Al7BN8 [Cm, no. 8], substitutional vanadium on the B site, an ordered alloy
functional: DFT-r2SCAN
Bader charge of the V atom (defect charge +2): 2.04 e
Bader charge of the V atom (defect charge +1): 1.90 e
Bader charge of the V atom (defect charge 0): 1.69 e
Bader charge of the V atom (defect charge -1): 1.37 e